compound	space group	system	theory	remark	result
hexagonal La2O3	P-3m1	F on O's site next to Ge on La's site, charge +2, on the O site with 6 La at 2.73 Å, atom: F with 5 La at 2.54 to 2.88 Å and 6 O at 2.94 to 3.22 Å, part of the defect	HSE06 ΔSCF on r2SCAN geometries	such values missed their lab check, which had only other elements	ΔEB(F 1s) relative to F_O (q = +1) -0.29 eV
Ga monomer on Ni(100)	-	-	RPBE	-	ΔE for adatom–surface atom exchange 0.322 eV
ZrO2(001) (monoclinic, clean surface)	-	etch step *Zr + *OH + HBr(g) → *Zr-Br + H2O(g) (HBr turning OH into H2O; once the site has reacted with 1 HBr), supercell cross-section 1.07 nm²	r2SCAN+rVV10	not checked against measurements; other bonds change too; the surface is metastable, as it has a lower form	ΣE(isolated products) − ΣE(isolated reactants) -0.12 eV; reaction energy from separated reactants to adsorbed products -1.48 eV; E_des of the gaseous product 1.36 eV
bare amorphous Al2O3	-	C atom (in C2H5; bonded to 3 H and C) of reacted ZnEt2 (split into C2H5Zn (on O) and C2H5 (on Al)), coverage 0.90 per nm²	r2SCAN ΔSCF on r2SCAN+rVV10 geometries	its lab check passed, but had no case like this; one small patch, and a learned potential made the glass; other products may be lower	C 1s binding energy (referenced to the vacuum level of the adsorbate-free surface, calibrated to one measured line) 290.07 eV
a shorted capacitor of wurtzite GaN (0001) between RuO2-ended SrRuO3(001) electrodes	-	8 cation planes thick, cubic perovskite SrRuO3 strained to fit the film, single domain, at the interface that the polarization points away from	r2SCAN+rVV10	not checked against measurements; an electrode reconstructed; an interface reacted	2D density of Ga(film)···Ru(electrode) close contacts 5.1 per nm²; shortest distance from a film gallium atom to an electrode ruthenium atom 2.93 Å; average Ga(film)–Ru(electrode) contact distance 3.04 Å
cubic TiSrO3	Pm-3m	substitutional Mo on the Sr site (MoSr)	DD-RSH-CAM	a further charge may be stable	highest stable charge state 4 e; q_min (lowest stable charge state) 0.00 e
initially bare rutile SnO2(110), after replacing 2.3 O per nm² by S	-	reaction O(surface) + 1/2 S2(g) → S(surface) + 1/2 O2(g), 1.29 nm^2 surface supercell	rev-vdW-DF2//r2SCAN+rVV10	not checked against measurements; sensitive to the slab's thickness	cumulative average reaction energy up to this coverage, starting from zero 1.04 eV
clean NiSi(010) (Pnma setting, b the shortest axis)	-	surface Si atom (bonded to 4 Ni, and to N of the adsorbate; level with the adsorbate-free surface's top heavy atom) beside intact adsorbed NMe3, 0.89 nm⁻² coverage	RPBE ΔSCF on r2SCAN+rVV10 geometries	its lab check passed, but had no case like this; the thin slab distorts; the surface is metastable, as it has a lower form	Si 2p3/2 BE (vs. EF, one-point calibration to experiment) 100.08 eV; Si 2p3/2 relative binding energy (substrate line set to zero) 0.41 eV